First-principles data

monoclinic Si8GeC7 (Pm, No. 6)
functional: DFT (PBE)
remark: doubtful: the cell and its end members may not have kept one structure
energy of mixing from SiGe and SiC in the Pm structure: 25.74 meV/atom